At the ωB97M-V//r2SCAN+rVV10 level, the reaction Zr* + 4 F* + 4 SiH4(g) → Zr vacancy + ZrH4(g) + 4 SiH3F(g) at a top Zr atom (originally bonded to 6 F) on β-ZrF4 (-111) surface (1.80 nm² cell) (remark: r2SCAN+rVV10 missed its lab check on which materials etch) shows an overall ΔE per removed atom of 7.51 eV.

At the r2SCAN+rVV10 level, SF6 on the clean rutile SnO2(110) surface (coverage 0.78 per nm², intact) shows a slab deformation energy of 0.02 eV, an E_def(adsorbate) of 0.06 eV, an adsorbate-surface interaction energy E_int at the adsorbed geometry of -0.61 eV and a nonlocal dispersion component of E_ads of -0.30 eV.

According to LDA on r2SCAN+rVV10 geometries, a free-standing α-Ga2O3(10-10) thin film (corundum, R-3c, 10 cation layers) (indexed on a 5.0 × 5.0 × 13.4 Å cell, with 3 H2O taken up on each face per 67 Å² cell) (remark: not checked against measurements; sensitive to the arrangement of H) has a magnitude of the vacuum potential step across the slab of 0.00 eV.

According to binary-encounter-Bethe (BEB) theory on Hartree-Fock orbitals with an ωB97M-V threshold, gaseous Nb(NH2)3 (name: triamidoniobium) (remark: not checked against measurements) has a total cross section for ionization by electron impact at 8 eV of 0.215 Å².

According to PBEsol, an α-In2Se3-type monolayer of Al2Se3 (in a form with sixfold metals and the middle anion centred (AbCaB), on the polar form's lattice) (remark: not checked against measurements) has a total energy minus that of the polar structure of 119.89 meV per 5-atom cell.

According to DD-r2SCAN, a defect pair of P at the Si position and Ti at the Si position in 4H-SiC (in its lowest form at each charge) (remark: not checked against measurements) has a lowest of the three principal elastic dipole components, charge +1, Fermi level pinned to the VBM (positive = lattice dilation) of -3.0 eV, a P_2 (principal elastic dipole components ordered P_1 ≤ P_2 ≤ P_3, positive = expansive), q = +1, E_F = E_VBM of 5.5 eV and a largest eigenvalue of the defect force-dipole tensor at charge +1, with the Fermi level at the valence band edge (positive when the defect expands the lattice) of 8.8 eV.

According to r2SCAN+rVV10, a Ti atom (in C6H18N3Ti; bonded to 3 N, and to 2 O of the surface) of the adsorbed product of the step O-H* + Ti(NMe2)4 → O-Ti(NMe2)3* + HNMe2 on monoclinic ZrO2(-111) hydroxylated to 4.5 bridged OH groups/nm² (coverage 0.75 per nm²) (remark: the product may have lower forms) has a d_min(Ti–N) of 1.94 Å, a maximum Ti–N bond length of 2.09 Å, a distance from Ti to the nearest surface O atom of 1.76 Å, a longest Ti–O bond length to the surface of 2.09 Å and a height above the topmost non-hydrogen atom of the adsorbate-free surface of 1.1 Å.

At the optB88-vdW//rev-vdW-DF2 level, the reaction Ti(CH3)Cp2* → Ti(CH3)(Cp)* + (Cp)* on Si/Ti-terminated Ti5Si3(0001) (remark: this method puts whole depositions too far uphill; the program warned about an electronic state; an adsorbate's ring lies on the surface, and has nearly left its metal) shows a reaction energy for separately adsorbed reactants and products of -0.27 eV.